Computed values

MoRu5CoAl5 in I-4m2 by OFR2 => computed bandgap energy 0.00 eV